{"formula": "Ba₂TiNbO₆", "sg": "#123", "xc": "r2SCAN", "volume [Å³/atom]": 13.3}
{"formula": "BaMgIn₃", "sg": "#119", "case": "-0.75% strain applied along the [100] axis", "xc": "r2SCAN", "volume [Å³/atom]": 29.3}
{"formula": "Hf2ZrSiSe8", "sg": "P-42m", "xc": "r2SCAN", "volume [Å³/atom]": 22.7}
{"formula": "RbKNaAs", "sg": "P63mc", "xc": "PBEsol", "volume [Å³/atom]": 33.5}
{"formula": "Pb₄SSe₂Te", "sg": "#69", "xc": "PBEsol", "volume [Å³/atom]": 28.9}
{"formula": "MnRhNi₆", "sg": "#69", "xc": "PBEsol", "volume [Å³/atom]": 11.1}
{"formula": "W₃Co₂Al₃", "sg": "#189", "case": "under biaxial strain of +2.4% in the (112̄0) plane", "xc": "LDA", "volume [Å³/atom]": 14.1}
{"formula": "WNi₂Si₂", "sg": "#139", "xc": "r2SCAN", "volume [Å³/atom]": 12.3}